DFT results

Within DFT (r2SCAN), monoclinic scandium manganese silicide (Sc$_2$Mn$_3$Si) (space group C2, monoclinic) is found to have a net spin moment of 0.00 μ_B/atom. Within r2SCAN+U, trigonal RbFe(SeO$_4$)$_2$ (space group P321, trigonal) is found to have a net spin moment of 0.42 μ_B/atom.